DFT results

Cr-doped Cu Σ5 (310)[001] symmetric tilt grain boundary (fcc), Cu substitutional site, 1.1 Å off the boundary plane, 1 solute/0.81 nm²
functional: DFT (r2SCAN)
remark: this method missed its lab check
energy of the segregated solute minus that of the solute on a substitutional site in bulk Cu: 0.16 eV